r2SCAN+rVV10 predicts that 1L-copper tungsten sulfide/1L-tungsten diselenide has an interlayer binding energy of 14.4 meV/Å², a van der Waals gap of 3.35 Å and an interface dipole Δ of 0.0485 eV.
r2SCAN+rVV10 predicts that 1L-gallium selenide/1L-In2Se3-tet has an interlayer binding energy of 11.9 meV/Å², a van der Waals gap of 3.50 Å and an interface dipole Δ of -0.0290 eV.
r2SCAN+rVV10 gives 1L-WSTe/1L-phosphorene an interlayer binding energy of 18.8 meV/Å², a van der Waals gap of 3.73 Å and an interface dipole Δ of -0.155 eV.
r2SCAN+rVV10 predicts that 1L-magnesium bromide/1L-gallium germanium telluride has an interlayer binding energy of 10.2 meV/Å², a van der Waals gap of 3.71 Å and an interface dipole Δ of -0.0788 eV.
r2SCAN+rVV10 predicts that 1L-molybdenum trioxide/1L-cadmium iodide (remark: unreliable, as it has next to no gap) has an interlayer binding energy of 7.51 meV/Å², a van der Waals gap of 3.21 Å and an interface dipole Δ of 0.391 eV.
r2SCAN+rVV10 gives 1L-PtTeSe/1L-tin monosulfide an interlayer binding energy of 21.9 meV/Å², a van der Waals gap of 3.14 Å and an interface dipole Δ of 0.479 eV.
r2SCAN+rVV10 gives GaSe on ZrNBr an interlayer binding energy of 12.7 meV/Å², a van der Waals gap of 3.60 Å and an interface dipole Δ of 0.0392 eV.
r2SCAN+rVV10 predicts that 1L-PtTeS/1L-zirconium nitride bromide has an interlayer binding energy of 13.8 meV/Å², a van der Waals gap of 3.41 Å and an interface dipole Δ of 0.144 eV.
r2SCAN+rVV10 predicts that 1L-germanium monohydride/1L-bismuth telluride has an interlayer binding energy of 8.46 meV/Å², a van der Waals gap of 2.87 Å and an interface dipole Δ of -0.00743 eV.
r2SCAN+rVV10 gives 1L-zirconium nitride iodide/1L-GeBi$_{2}$Te$_{4}$ an interlayer binding energy of 14.3 meV/Å², a van der Waals gap of 3.75 Å and an interface dipole Δ of -0.0963 eV.
r2SCAN+rVV10 predicts that Mo0.75W0.25Se2 on GaTe has an interlayer binding energy of 14.3 meV/Å², a van der Waals gap of 3.68 Å and an interface dipole Δ of 0.0616 eV.
r2SCAN+rVV10 predicts that 1L-magnesium iodide/1L-ZrSeS has an interlayer binding energy of 10.9 meV/Å², a van der Waals gap of 3.57 Å and an interface dipole Δ of -0.108 eV.
r2SCAN+rVV10 predicts that 1L-GeBi$_{2}$Te$_{4}$/1L-tin diselenide has an interlayer binding energy of 13.8 meV/Å², a van der Waals gap of 3.52 Å and an interface dipole Δ of -0.149 eV.
r2SCAN+rVV10 gives 1L-Bi$_{2}$Te$_{2}$S/1L-gallium selenide an interlayer binding energy of 12.9 meV/Å², a van der Waals gap of 3.61 Å and an interface dipole Δ of 0.0450 eV.
r2SCAN+rVV10 gives 1L-cadmium bromide/1L-tungsten diselenide an interlayer binding energy of 12.7 meV/Å², a van der Waals gap of 3.55 Å and an interface dipole Δ of -0.0395 eV.
r2SCAN+rVV10 gives 1L-lead(II) oxide/1L-MgAl$_{2}$Se$_{4}$ an interlayer binding energy of 9.80 meV/Å², a van der Waals gap of 3.82 Å and an interface dipole Δ of 0.0373 eV.